Calculated properties

[r²SCAN+rVV10 with HSE06 band edges] TiO₂ (112) (I4₁/amd)/tetragonal BiOF (001) stack (remark: this method missed its lab check): hole barrier from TiO₂ into BiOF = 0.11 eV, electron barrier from BiOF into TiO₂ = -0.38 eV
[r²SCAN+rVV10 with HSE06 band edges] monoclinic BiSe₂ (10-1)/tetragonal Ba₂PbO₄ (001) stack: hole barrier from BiSe₂ into Ba₂PbO₄ = 1.56 eV, electron barrier from Ba₂PbO₄ into BiSe₂ = -0.16 eV
[r²SCAN+rVV10 with HSE06 band edges] monoclinic HfSe₃ (001)/rhombohedral GeTe (11-20) stack (remark: this method missed its lab check): hole barrier from HfSe₃ into GeTe = -0.55 eV
[r²SCAN+rVV10 with dielectric-dependent hybrid r²SCAN band edges] cubic GaAs (100)/tetragonal ZnGeAs₂ (100) stack, lattice match 2 (remark: not checked against measurements): hole barrier from GaAs into ZnGeAs₂ = -0.17 eV, electron barrier from ZnGeAs₂ into GaAs = 0.21 eV
[r²SCAN+rVV10 with HSE06 band edges] Fd-3m Si(111) on Fd-3m Ge(111): hole barrier from Si into Ge = -0.96 eV, electron barrier from Ge into Si = -0.52 eV [expt.: the interface of Ge with Si: conduction band offset 0.16 eV (in size, average, amorphous or crystalline overlayers on (111), photoemission); the interface of Si with Ge: valence band offset 0.2 eV (Ge's edge is the higher, (111) face, probably less accurate; Ge vacuum-deposited on cleaved Si(111) 2x1, UPS)]
[r²SCAN+rVV10 with HSE06 band edges] tetragonal Pb₂ZrTiO₆ (110) [perovskite (100)]/rock-salt LiF (100) stack: hole barrier from Pb₂ZrTiO₆ into LiF = 3.65 eV, electron barrier from LiF into Pb₂ZrTiO₆ = -5.09 eV
[r²SCAN+rVV10 with dielectric-dependent hybrid r²SCAN band edges] tetragonal ZnGeAs₂ (110)/cubic SiGe (110) stack (remark: not checked against measurements): hole barrier from ZnGeAs₂ into SiGe = -0.18 eV, electron barrier from SiGe into ZnGeAs₂ = -0.22 eV
[r²SCAN+rVV10 with HSE06 band edges] post-perovskite CaPtO₃ (010)/rhombohedral YOF (0001) stack: hole barrier from CaPtO₃ into YOF = 4.21 eV, electron barrier from YOF into CaPtO₃ = 0.65 eV
[r²SCAN+rVV10 with HSE06 band edges] rhombohedral Ba₂BiSbO₆ (01-12)/chalcopyrite MgGeAs₂ (001) stack: hole barrier from Ba₂BiSbO₆ into MgGeAs₂ = -1.27 eV, electron barrier from MgGeAs₂ into Ba₂BiSbO₆ = -0.19 eV
[r²SCAN+rVV10 with HSE06 band edges] tetragonal AlGaAs₂ (001) [zincblende (100)]/tetragonal ZnSnAs₂ (100) stack, lattice match 4 (remark: not checked against measurements): hole barrier from AlGaAs₂ into ZnSnAs₂ = -0.41 eV, electron barrier from ZnSnAs₂ into AlGaAs₂ = 0.70 eV
[r²SCAN+rVV10 with dielectric-dependent hybrid r²SCAN band edges] cubic InAs (100)/chalcopyrite ZnSnSb₂ (100) stack, lattice match 3 (remark: not checked against measurements): hole barrier from InAs into ZnSnSb₂ = -0.57 eV, electron barrier from ZnSnSb₂ into InAs = -0.61 eV
[r²SCAN+rVV10 with HSE06 band edges] hexagonal BaNiO₃ (11-20)/cubic CsHgF₃ (110) stack (remark: this method missed its lab check): hole barrier from BaNiO₃ into CsHgF₃ = 0.15 eV